Crystal  Case  Theory  Remark  Ionization potential [eV]
GeSSe  2D sheet, +1.5% in-plane biaxial strain  PW91  doubtful  6.29
WMoO6  sheet, -1.6% biaxial strain in its plane  PBEsol  doubtful  8.69
MnSb2Se2Te2  2D sheet  vdW-DF2  -  5.47
IrMoSe4  2D sheet  PBE  -  4.59